formula & symmetry & theory & calculated band-gap energy [eV] \\
\hline
La2CuRhO6 & No. 14 & DFT-HSE06 & 0.6 \\